According to CCSD(T)//ωB97X-D3(BJ), the gas-phase protolysis RhCp(CO)2 + CH3SH → Rh(CH3S)(CO)2 + CpH (remark: the same calculation in ωB97M-V missed its lab check on transition metals' reaction enthalpies) has a ΔH_rxn at 298 K of 108.4 kJ/mol.
At the r2SCAN level, an interstitial Ag impurity in hydrogenated silicon carbonitride dielectric (amorphous SiCN:H, [H] = 39 at.%) (charge state 0, ground-state site in each structural model, averaged over models) (remark: the glass is a bond-switching model) shows a net atomic charge of Ag from Bader analysis of 0.07 e and a total magnetic moment of 1 μB.
According to PBEsol ΔSCF on r2SCAN+rVV10 geometries, an F atom (in F5W; bonded to W) of the adsorbed product of the step N-H* + WF6 → N-WF5* + HF on TiN(111) with a full NH adlayer extending the nitrogen sublattice (1.08 nm⁻² coverage) (remark: its lab check passed, but had no case like this; an idealized termination; the product may have lower forms; a charge-transfer final state, so the main line may lie higher) has a binding energy of the F 1s photoemission line (zero at the Fermi level, calibrated using one measured line) of 683.72 eV.
According to r2SCAN, N-doped Pca2₁ ZrO2 with N substituting on 3.12% of the anion sublattice and compensating O vacancies on 1.56% of O sites (lattice-matched to the (111) plane of the polar phase at 0% biaxial strain, in its own lowest-energy orientation, Zr32O61N2 supercell) (remark: not checked against measurements) has a theoretical energy gap (counting any defect levels) of 3.72 eV.
According to HISS, N on O's site near the interface of amorphous HfO2 on amorphous InGa3Zn2O8 (0.6 Å into the amorphous InGa3Zn2O8 from interface 1) (remark: one site in one model; the glass itself may hold the carrier; includes a wider rearrangement of the stack; an unsure charge correction; the same calculation in HSE06 missed its lab check) has a Fermi level above the amorphous InGa3Zn2O8 VBM at which charge states +5 and +3 have equal formation energy of 2.86 eV.
At the HSE06 level, Y on Zr's site next to Y on Zr's site in monoclinic ZrO2 (P21/c) (charge -1, spin 1/2, about C1 symmetry, nucleus: Zr with 7 O at 2.06 to 2.24 Å, 2.12 Å from the atom with the most spin) (remark: this charge is never the stable one; the isotropic part is numerically unsure by about 3 MHz; the isotropic part lacks core polarization) shows an isotropic hyperfine parameter a for zirconium-91 of 12.4 MHz.
According to optB88-vdW on rev-vdW-DF2 geometries, an ordered monolayer of the amine C18H39N (R-NH2 → RNH2*, R = octadecyl) on bare Cu(110) (3.72 molecules per nm², 1 per cell) (remark: this kind of calculation missed its lab check; such changes were mostly too negative; noisy by about 0.05 eV; a thicker slab binds a little more weakly) has an overlayer-induced change in work function ΔW of -2.25 eV.
According to HSE06, Ge hopping between interstitial positions in HfSiO4 (I41/amd, #141) (path: the lowest for long-range travel along one line, charge +4) (remark: depends on the cell's size; a rival form or path lies close; not checked against measurements) has a migration volume (positive if pressure raises the barrier) of -1.0 Å³, a ∂E_m/∂ε_biax in the (001) plane, tensile strain positive of 14 meV/%, a smallest signed change in migration barrier per unit tensile strain over all orientations, uniaxial stress along [100] of -22 meV/% and a maximum strain derivative of the migration barrier over orientations, uniaxial stress along [100] (tensile strain positive) of 35 meV/%.
According to r2SCAN+rVV10//rev-vdW-DF2, the reaction Ni(iPr-amd)2(g) + SiH4(g) → NiSi(s) + 2 CH3CH(CH3)NCHCH3(g) + 4/3 CH3CCH(g) + 2 HCN(g) + 13/3 H2(g) (iPr-amd: N,N'-diisopropylacetamidinate) (remark: this method missed its lab check, putting depositions too far uphill) has a reaction energy (electronic) of 6.51 eV, a free energy of reaction, ΔG_r, at 200 °C and a partial pressure of 1 bar for each gas of -0.07 eV, a free energy of reaction, ΔG_r, at 300 °C and a partial pressure of 1 bar for each gas of -1.22 eV and a free energy of reaction, ΔG_r, at 400 °C and a partial pressure of 1 bar for each gas of -2.39 eV.
According to r2SCAN+rVV10, wurtzite ZnO with yttrium substituted on 4.17% of cation sites and a compensating cation-vacancy concentration of 2.08% of cation sites (zero external stress, single Zn45Y2O48 SQS cell, lowest-lying free (unconstrained) switching path found, 48-f.u. cell) (remark: not checked against measurements) has a switching barrier E_b of 55.7 meV per formula unit.
According to HISS + transition-state theory with a kT/h prefactor, a Si dangling bond (backed by three Si, a centre of the Pb family) near the interface of SiO2/Si0.75Ge0.25(110) strained to Si (0.9 Å into the Si0.75Ge0.25 from interface 1, total charge 0, reaction: Si• + NH3 → Si-NH2 + H) (remark: one path at one site in one model; the bonds that change differ from those named; the released atom ends up bonded, not free; the products have a lower arrangement; not checked against measurements) has a log10 k_−1 (k_−1 in s⁻¹, reverse step, ZPE-corrected) at 125 °C of 9.7 and a log10 k_−1 (k_−1 in s⁻¹, reverse step, ZPE-corrected) at 400 °C of 11.2.
At the one-shot HSE06 on r2SCAN+rVV10 orbitals and geometries level, an unsupported (001) slab of rutile TiO2 (space group P42/mnm) containing 10 cation layers (2×2 (84 Å²), 2×[O ⟶ 2 Cl] on each face) (remark: not checked against measurements) shows a surface energy γ (mean of both faces, relative to the crystal and free HCl and H2O at 0 K) of 0.70 J/m2, a surface reaction energy for HCl on the bare film, per O swapped for 2 Cl with H2O eliminated (negative if downhill) of -1.625 eV and a shift in bulk-based ionization potential from the bare-slab value (averaged over both surfaces) of 2.17 eV.
At the r2SCAN with HSE06 band edges level, Rh on Cu's site in Cu2O (Pn-3m) (in the growth that favours it most, with chemical potentials relative to the elements of -0.08 eV for Rh and 0 eV for Cu) (remark: the defect may not keep this charge in a larger cell; not checked against measurements) shows a formation energy at the VBM for charge state +2 of 1.07 eV and a formation energy at the VBM for charge state -2 of 5.35 eV.
According to PBEsol (partly with r2SCAN force constants) + T-matrix and Boltzmann transport, the point defect Ni_i in 3C-SiC (F-43m, #216) (charge state +1, 1 unpaired electron, free-carrier scattering neglected) (remark: the same calculation in r2SCAN missed its lab check on dopants that give free carriers; the defect's scattering is probably a little low; leaves out scattering by the defect's spin or reorientation; may not be converged in the phonon mesh; sensitive to a small gap between the defect's levels) has a phonon thermal conductivity at room temperature and a defect density of 1 × 10¹⁷ cm⁻³ of 480 W/(m K), a lattice thermal conductivity κ_L (300 K, 1e18 defects/cm³) of 459 W/(m K), a lattice thermal conductivity at room temperature for a defect concentration of 1 × 10¹⁹ cm⁻³ of 364 W/(m K) and a lattice thermal conductivity κ_L (300 K, 1e20 defects/cm³) of 190 W/(m K).
At the r2SCAN level, an O atom (bonded to 3 Ga; 2.86 Å from the defect) at an O vacancy holding one H (charge -1; as H on metal; the missing O was bonded to 3 Ga; nearest metals Ga at 2.0 Å, Ga at 2.0 Å, Ga at 2.6 Å, Ga at 2.7 Å and Ga at 3.0 Å) in amorphous-phase Ga2O3 (remark: such values missed their lab check; a learned potential made the glass; metals trap two of the electrons) shows an oxygen-17 quadrupolar coupling C_Q of 5.18 MHz and an asymmetry η_Q of the quadrupole coupling tensor of 0.55.
At the HSE06 level, interstitial H near the interface of Al2O3 on In-terminated InP(001) (0.3 Å into the InP from interface 2, the lower cation-terminated (001) face of InP against Al2O3, bonded to 1 O at charge +1, bonded to 1 O at charge -1) (remark: one site in one model; the H stays a proton, with its electrons on the stack's own atoms) shows a spin-only total magnetic moment of the supercell, charge state 0 of 1 μB, a shortest bond length of the H atom, to O, charge state 0 of 0.964 Å, a net atomic charge on the H atom from IAO population analysis, charge state 0 of 0.38 e and a max. Hirshfeld spin per atom (In, q = 0) of 0.30 μB.